We ran DFT-PBEsol on Ba5SrTiO8 in Immm, #71 (remark: doubtful) and found that its directional harmonic mean hole mass ⟨1/m_h*⟩⁻¹ is 0.995 m_0.

When B2NP in P-4m2, #115 is calculated with BEEF-vdW, the directional harmonic mean hole mass ⟨1/m_h*⟩⁻¹ is 0.332 m_0, the VRH shear modulus G is 208.2 GPa, the Young's modulus (Voigt–Reuss–Hill average) is 476.5 GPa, the elastic tensor component C11 is 504.1 GPa and the elastic tensor component C12 is 47.39 GPa.

When BaMg2Bi2 in I4/mmm, #139 is calculated with DFT-r2SCAN, the directional harmonic mean hole mass ⟨1/m_h*⟩⁻¹ is 0.183 m_0.

When KFeCl4 in P21/c, #14 is calculated with r2SCAN+rVV10, the directional harmonic mean hole mass ⟨1/m_h*⟩⁻¹ is 2.328 m_0 and the highest spin moment of any atom is 3.899 μ_B.

We ran DFT-r2SCAN on BaSrSnO4 in Cmcm, #63 (remark: doubtful) and found that its directional harmonic mean hole mass ⟨1/m_h*⟩⁻¹ is 1.485 m_0.

We ran r2SCAN+rVV10 on CdSnSCl2 in Cmcm, #63 and found that its directional harmonic mean hole mass ⟨1/m_h*⟩⁻¹ is 1.613 m_0.

We ran DFT-PBEsol on ordered BaS0.2Se0.8 in Immm, #71 and found that its directional harmonic mean hole mass ⟨1/m_h*⟩⁻¹ is 0.479 m_0, its VRH shear modulus G is 23.37 GPa, its Young's modulus (Voigt–Reuss–Hill average) is 58.99 GPa, its ν_VRH is 0.262 and its polycrystalline longitudinal elastic wave velocity v_l is 3.812 km/s.

We ran TASK on stannite-type Zn2CuGaS4 and found that its directional harmonic mean hole mass ⟨1/m_h*⟩⁻¹ is 0.740 m_0.

We ran r2SCAN+rVV10 on MoTlOCl4 in C2, #5 and found that its directional harmonic mean hole mass ⟨1/m_h*⟩⁻¹ is 1.087 m_0 and its highest spin moment of any atom is 0.467 μ_B.

When Cs2TlH3F6 in C2/m, #12 is calculated with rev-vdW-DF2 (remark: doubtful), the directional harmonic mean hole mass ⟨1/m_h*⟩⁻¹ is 4.343 m_0.

When AlB3N2P2 in Cm is calculated with DFT (LDA) (remark: doubtful), the directional harmonic mean hole mass ⟨1/m_h*⟩⁻¹ is 0.567 m_0.

When FeNb2S6 in Cm is calculated with r2SCAN+D3(BJ) (remark: doubtful), the directional harmonic mean hole mass ⟨1/m_h*⟩⁻¹ is 2.447 m_0.

We ran DFT-r2SCAN on MgCd3Zn2Te5S in Cm, #8 and found that its directional harmonic mean hole mass ⟨1/m_h*⟩⁻¹ is 0.309 m_0 and its MgCd3Zn2S6–MgCd3Zn2Te6 mixing energy (Cm endmembers as reference) is 45.47 meV/atom.

When Ca2Al3GaB4O14 in R3, #146 is calculated with BEEF-vdW (remark: doubtful), the directional harmonic mean hole mass ⟨1/m_h*⟩⁻¹ is 5.854 m_0.

We ran DFT (LDA) on NaLiReI6 in P312, #149 (remark: not the ground state; doubtful: the gap is so narrow that the bands may be inverted) and found that its directional harmonic mean hole mass ⟨1/m_h*⟩⁻¹ is 1.257 m_0.

When Ba2SrCaO4 in P4/mmm is calculated with DFT (LDA), the directional harmonic mean hole mass ⟨1/m_h*⟩⁻¹ is 0.786 m_0, the VRH shear modulus G is 53.45 GPa, the Young's modulus (Voigt–Reuss–Hill average) is 135.1 GPa, the ν_VRH is 0.264, the polycrystalline longitudinal elastic wave velocity v_l is 5.548 km/s and the shear sound speed (polycrystalline) is 3.143 km/s.